Q: What does hybrid DFT (HSE06) give for fergusonite yttrium orthoniobate (remark: doubtful: it includes the strain energy of another functional's geometry)?
A: The E − E(I41/a) is -4.64 meV/atom.